DFT results

At the HSE06 level, trigonal AlNaSe2 (P-3m1) shows an electron effective mass of 0.39 electron masses.
According to mBJ, tetragonal WNiSr2O6 (-1% strain applied along the [001] axis) has an electron effective mass of 2.25 electron masses.